Compound & System & Functional & Remark & Unpaired electrons (charge +2) & Unpaired electrons (charge +1) & Unpaired electrons (charge 0) & Unpaired electrons (charge -1) & Local moment on the Pd atom (charge +1, in its PAW sphere) [μB] & Local moment on the Pd atom (charge 0, in its PAW sphere) [μB] \\
\hline
3C-SiC & Pd on the Si site (Pd$_{Si}$) & DFT-r2SCAN & the spin is unsure & 0.0 & 1 & 2 & 3 & 0.28 & 0.58 \\